DFT results

Crystal  Symmetry  Functional  Result
TiVMo2O6  R3  r2SCAN+U  pressure derivative of the band gap -8.4 meV/GPa; computed band-gap deformation potential dE_g/d ln V 1.63 eV; computed change in the smallest direct energy gap per unit volumetric strain 2.01 eV; logarithmic volume derivative of the magnetic moment 0.41; bulk modulus B 194 GPa
Ag2HgSnTeS3  Cm  r2SCAN+rVV10  pressure derivative of the band gap 26.8 meV/GPa; computed band-gap deformation potential dE_g/d ln V -1.22 eV; computed change in the smallest direct energy gap per unit volumetric strain -1.47 eV; bulk modulus B 45.4 GPa
Cu3AuS2  P1  r2SCAN meta-GGA  pressure derivative of the band gap -90.5 meV/GPa; computed band-gap deformation potential dE_g/d ln V 4.56 eV; computed change in the smallest direct energy gap per unit volumetric strain 1.46 eV; bulk modulus B 50.4 GPa
trigonal SnGaSbO₆  No. 163  r2SCAN meta-GGA  pressure derivative of the band gap 54.8 meV/GPa; computed band-gap deformation potential dE_g/d ln V -11.3 eV; computed change in the smallest direct energy gap per unit volumetric strain -11.2 eV; bulk modulus B 207 GPa
monoclinic C₈H₉F₈N₄NiP  No. 15  r2SCAN+rVV10  pressure derivative of the band gap -112 meV/GPa; computed band-gap deformation potential dE_g/d ln V 3.21 eV; computed change in the smallest direct energy gap per unit volumetric strain 2.81 eV; logarithmic volume derivative of the magnetic moment -0.10; bulk modulus B 28.8 GPa
orthorhombic TaNiSr₄O₈  No. 65  r2SCAN+U  pressure derivative of the band gap -0.4 meV/GPa; computed band-gap deformation potential dE_g/d ln V 0.05 eV; computed change in the smallest direct energy gap per unit volumetric strain 0.05 eV; logarithmic volume derivative of the magnetic moment 1.16; bulk modulus B 128 GPa
rhombohedral VNaK₂F₆  No. 166  r2SCAN+U  pressure derivative of the band gap -12.3 meV/GPa; computed band-gap deformation potential dE_g/d ln V 0.63 eV; computed change in the smallest direct energy gap per unit volumetric strain 0.38 eV; logarithmic volume derivative of the magnetic moment 0.02; bulk modulus B 50.7 GPa
trigonal lithium hexahydroxoplatinate(IV)  No. 147  r2SCAN+rVV10  pressure derivative of the band gap 0.5 meV/GPa; computed band-gap deformation potential dE_g/d ln V -0.02 eV; computed change in the smallest direct energy gap per unit volumetric strain -0.05 eV; bulk modulus B 50.8 GPa
CoP4O11  P21/c  r2SCAN+U  pressure derivative of the band gap -25.2 meV/GPa; computed band-gap deformation potential dE_g/d ln V 1.02 eV; computed change in the smallest direct energy gap per unit volumetric strain 1.57 eV; logarithmic volume derivative of the magnetic moment -0.01; bulk modulus B 40.4 GPa
orthorhombic Pb₃Li₁₄Cs₂O₁₄  No. 71  r2SCAN meta-GGA  pressure derivative of the band gap 62.3 meV/GPa; computed band-gap deformation potential dE_g/d ln V -4.95 eV; computed change in the smallest direct energy gap per unit volumetric strain -4.80 eV; bulk modulus B 79.5 GPa
orthorhombic GdSI  No. 59  r2SCAN+rVV10  pressure derivative of the band gap -211 meV/GPa; computed band-gap deformation potential dE_g/d ln V 3.07 eV; computed change in the smallest direct energy gap per unit volumetric strain 2.56 eV; logarithmic volume derivative of the magnetic moment 0.00; bulk modulus B 14.5 GPa
orthorhombic BiGd₃O₇  No. 63  r2SCAN meta-GGA  pressure derivative of the band gap 20.9 meV/GPa; computed band-gap deformation potential dE_g/d ln V -3.19 eV; computed change in the smallest direct energy gap per unit volumetric strain -3.24 eV; logarithmic volume derivative of the magnetic moment 0.02; bulk modulus B 153 GPa
CuPtO2  Pmna  r2SCAN meta-GGA  pressure derivative of the band gap 6.0 meV/GPa; computed band-gap deformation potential dE_g/d ln V -1.04 eV; computed change in the smallest direct energy gap per unit volumetric strain -1.68 eV; logarithmic volume derivative of the magnetic moment 0.07; bulk modulus B 175 GPa
triclinic Mn₃SnP₆O₂₄  No. 1  r2SCAN+U  pressure derivative of the band gap -18.3 meV/GPa; computed band-gap deformation potential dE_g/d ln V 1.21 eV; computed change in the smallest direct energy gap per unit volumetric strain 1.56 eV; logarithmic volume derivative of the magnetic moment 0.17; bulk modulus B 66.2 GPa
monoclinic C₇H₁₂O₁₀SZn  No. 9  r2SCAN+rVV10  pressure derivative of the band gap -47.6 meV/GPa; computed band-gap deformation potential dE_g/d ln V 1.38 eV; computed change in the smallest direct energy gap per unit volumetric strain 1.38 eV; bulk modulus B 29.0 GPa
triclinic C₉H₁₁Cu₂N₁₅  No. 2  r2SCAN+rVV10  pressure derivative of the band gap -2.3 meV/GPa; computed band-gap deformation potential dE_g/d ln V 0.04 eV; computed change in the smallest direct energy gap per unit volumetric strain 0.02 eV; logarithmic volume derivative of the magnetic moment -0.05; bulk modulus B 15.4 GPa